Calculated properties

diamond-cubic Ge in Fd-3m, B on Ge's site next to Sn on Ge's site, at the measured lattice, charge -1, atom: Ge with 3 Ge at 2.44 to 2.45 Å and 1 Sn at 2.61 Å, 2.6 Å from the defect by r2SCAN → Bader charge of Ge (ground state) -0.11 e, change in the Bader charge of Ge (from the perfect crystal) -0.11 e